{"formula": "Ge(100)-(2×1), with one SH and one H on each dimer, and every SH on the same side of the row", "case": "band of the Ge-H stretch of GeH bonded to three Ge (4 modes per cell) at the reacting site before the step S-H* + HfCl4 → S-HfCl3* + HCl, 1.3 nm² cell", "xc": "rev-vdW-DF2", "average length of the stretching bonds [Å]": 1.554}
{"formula": "(10-10) face of beta-Si3N4 carrying 4.5 NH2 sites and 4.5 NH sites per nm²", "case": "band of the Si-N stretch of NH bonded to Hf and Si (mixed with the Si-N stretch of NH2 bonded to Si; one mode per cell) at the reacting site after the step N-H* + HfCl4 → N-HfCl3* + HCl, cell area 1.3 nm²", "xc": "PBEsol", "remark": "the product may have lower forms", "average length of the stretching bonds [Å]": 1.716}
{"formula": "Si(110) surface with all other sites capped by H", "case": "band of the Si-H stretch of SiH bonded to Ge and two Si (2 modes per cell) at the reacting site after the step Si2H6(g) → Si2H5* + H* (at two bonded surface atoms (bare Si and bare Ge)), cell area 1.3 nm²", "xc": "PBEsol", "remark": "the product may have lower forms", "average length of the stretching bonds [Å]": 1.509}
{"formula": "(101) surface of α-cristobalite SiO2 with 4.9 Q³ silanols/nm²", "case": "band of the O-H stretch of hydrogen-bonded OH bonded to Si (the higher in wavenumber of 2 such; one mode per cell) at the reacting site after the step Sn-O-H* + HfCl4 → Sn-O-HfCl3* + HCl (earlier: SnCl4 binds at O-H and loses Cl as HCl, then H2O replaces the grafted group's Cl with OH, releasing HCl (three times)), cell area 1.6 nm²", "xc": "rev-vdW-DF2", "remark": "the product may have lower forms", "average length of the stretching bonds [Å]": 0.980}